{"compound": "a-InZnO (In:Zn = 2:1)", "system": "O atom (neighbours Zn at 2.06 Å (which has 4 O), In at 2.12 Å (5 O), In at 2.16 Å (5 O), In at 2.52 Å (6 O); 1.9 Å from the defect) at an O vacancy (charge +2; the missing O was bonded to 3 In; nearest metals In at 1.9 Å, In at 2.2 Å, In at 2.5 Å, In at 3.0 Å and In at 3.2 Å), broadening width 1 eV, energies corrected to reproduce the experimental peak in ZnO", "method": "r²SCAN with a full core hole", "remark": "such values missed their lab check; a learned potential made the glass", "O K-edge XANES onset energy at σ = 0.25 Mb [eV]": 531.16, "O K-edge XAS centroid (528–548 eV) [eV]": 538.26, "O K-edge XAS peak position (1st of 5 peaks) [eV]": 532.7, "O K-edge XAS peak position (peak 2 of 5) [eV]": 535.4, "E_peak (O K-edge absorption, peak 3 of 5) [eV]": 540.5, "location of the 4th of 5 maxima in the O K-edge absorption cross-section [eV]": 542.1}
{"compound": "SiH(NMe2)3 adsorbed on hydroxylated β-Ga2O3(010), with 5.8 terminal OH and 5.8 bridging OH per nm²", "system": "coverage 0.73 × 10¹⁴ cm⁻², molecular state", "method": "r²SCAN+rVV10", "O-H(surf)···N hydrogen bond length (shortest, H···N) [Å]": 1.80, "maximum adsorption-induced Si–N bond length change [Å]": 0.026, "maximum adsorption-induced C–N bond length change [Å]": 0.013}
{"compound": "amorphous In-Ga-Zn oxide (In:Ga:Zn = 2:3:1)", "system": "Ga atom (neighbours O at 1.83, 1.84 and 1.90 Å; nearest metal Zn at 2.91 Å; 1.83 Å from the defect) with the most spin in its sphere at an O vacancy (charge +1; the missing O was bonded to 1 In and 2 Ga; nearest metals Ga at 1.8 Å, In at 2.0 Å, Ga at 2.2 Å, Zn at 3.0 Å and In at 3.2 Å)", "method": "HSE06 on r²SCAN geometries", "remark": "a learned potential made the glass; this form is never the stable one in HSE06", "spin-up minus spin-down s-electron count in the atomic PAW sphere [electrons]": 0.069, "p contribution to the atom's net spin in its projector augmented-wave (PAW) sphere [electrons]": 0.097, "d spin density integrated over the atom's PAW sphere [electrons]": 0.014}
{"compound": "MgSiO₃ (amorphous)", "system": "reaction Si-O + HCl → Si-Cl + H-O of one molecule with one Si-O bond, mean value for 3 representative bonds", "method": "r²SCAN+rVV10", "remark": "this method missed its lab check on reaction energies; a learned potential made the glass; the search is unsure in glasses with a metal; many such bonds gave no path", "ΔEr with respect to the isolated gas molecule and the empty glass host (exothermic if < 0) [eV]": 1.13}
{"compound": "GeS₂ (amorphous)", "system": "one Ne atom, diffusion bottleneck in a single cell, its center 2.39 Å from the closest atom of the guest-free glass, closest contact d(Ne–S) = 2.75 Å", "method": "r²SCAN+rVV10", "remark": "not checked against measurements; a learned potential made the glass; the barrier is only a lower bound for its path; the top is approximate, as no saddle converged", "ETS − E_gas for permeation (TS: highest point of the easiest path through the glass, gas: free-gas reference state) [eV]": 0.20, "bottleneck energy of the easiest diffusion path through the glass, relative to the most stable site [eV]": 0.30, "ZPE correction to the permeation barrier [eV]": 0.02}
{"compound": "a-InGaO (In:Ga = 1:2)", "system": "O atom (bonded to 2 In and 1 Ga; 2.75 Å from the defect) at an O vacancy holding one H (charge +1; as H on metal; the missing O was bonded to 1 In and 2 Ga; nearest metals Ga at 1.9 Å, In at 2.3 Å, Ga at 2.5 Å, Ga at 2.8 Å and Ga at 3.5 Å)", "method": "LAK on r²SCAN geometries", "remark": "such values missed their lab check; a learned potential made the glass; the sign means little, as η is near 1", "¹⁷O QCC (C_Q) [MHz]": 3.97}
{"compound": "chlorine-passivated Si(100)-2×1 surface with one chlorine atom on each dimer atom", "system": "etch step (*Si)2(*SiCl)SiCl + CF3(g) → (*Si)(*SiCl)SiCl(CF3) + *Si• (CF3• breaking the Si-Si back bond), 1.18 nm² supercell", "method": "transition-state theory on RPBE//r²SCAN+rVV10", "remark": "r2SCAN+rVV10 missed its lab check on barriers; a higher saddle may lie on the way; a lower path may exist; semilocal DFT tends to lower or remove radicals' barriers", "log10 of the reaction rate per free site in s⁻¹ from the gas phase at 1 Torr and 25 °C": -30.9, "log10 of the reaction rate per free site in s⁻¹ from the gas phase at 1 Torr and 250 °C": -17.2, "log10 of the reaction rate per free site in s⁻¹ from the gas phase at 1 Torr and 600 °C": -9.7}
{"compound": "ferroelectric orthorhombic HfO₂", "system": "carbon at the oxygen position adjacent to an oxygen monovacancy (C_O–V_O), charge +1, spin 1/2, on the O site with 4 Hf at a mean 2.18 Å and the O site with 4 Hf at a mean 2.18 Å, about C1 symmetry, nucleus: Hf with 5 O at 2.04 to 2.20 Å and 1 C at 2.18 Å, 2.18 Å from the atom with the most spin", "method": "PBEsol on HSE06 geometries", "remark": "this charge is never the stable one; the electron may be partly the host's own", "Voronoi atomic spin population ρ [electrons]": 0.012}
{"compound": "4H-SiC", "space_group": "P63mc", "system": "Sc on Si's site next to a vacancy of C, 4H polytype, charge -2, spin 1/2, on the hexagonal site of C and the quasi-cubic site of Si, about Cs symmetry, nucleus: Si with 3 C at 1.90 to 1.95 Å, 2.73 Å from the atom with the most spin, mean of 2 alike", "method": "PBEsol on HSE06 geometries", "remark": "the isotropic part lacks core polarization", "²⁹Si isotropic hyperfine coupling constant [MHz]": -235, "b(²⁹Si) (A∥ = a + 2b) [MHz]": -22.3}
{"compound": "Si₂N₂O", "space_group": "Cmc2₁, #36", "system": "copper at the silicon position (Cu_Si), μ_tot(q = -2) = 1 μB, μ_tot(q = -3) = 0 μB", "method": "DD-r²SCAN + one-dimensional multiphonon theory with HSE06 coupling", "remark": "the repulsion is overstated; depends on where the coupling is taken; such values missed their lab check badly, and real capture can be far faster", "electron-capture cross section of the -2 charge state at 300 K, direct multiphonon process [cm²]": 1.3e-21}
{"compound": "HfZrO4", "space_group": "Pc", "system": "Al on Zr's site next to a vacancy of O, polar orthorhombic phase, Hf and Zr in alternate (001) planes, charge 0, spin 1/2, on the O site with 2 Hf and 2 Zr at a mean 2.19 Å, about C1 symmetry, nucleus: Zr with 6 O at 2.04 to 2.24 Å, with the most spin", "method": "r²SCAN on HSE06 geometries", "remark": "hardly checked against measurements for such a metal; the orbital term is left out, and may be large; the isotropic part lacks core polarization; in a test radical the isotropic part was over 25% off the all-electron value", "axial hyperfine parameter b of ⁹¹Zr (defined by A∥ = a + 2b) [MHz]": -12.5}
{"compound": "gaseous Sb(NMe2)", "system": "name: (dimethylamido)antimony", "method": "G0W0@ωB97X-D3(BJ)//ωB97X-D3(BJ)", "remark": "not checked against measurements; a ground state's spin is unsure", "BE of occupied level 7 (levels counted from the highest, degeneracies grouped) [eV]": 13.4, "BE of occupied level 8 (levels counted from the highest, degeneracies grouped) [eV]": 14.0, "BE of occupied level 9 (levels counted from the highest, degeneracies grouped) [eV]": 14.2, "BE of occupied level 10 (levels counted from the highest, degeneracies grouped) [eV]": 15.0, "BE of occupied level 11 (levels counted from the highest, degeneracies grouped) [eV]": 15.3, "BE of occupied level 12 (levels counted from the highest, degeneracies grouped) [eV]": 15.6}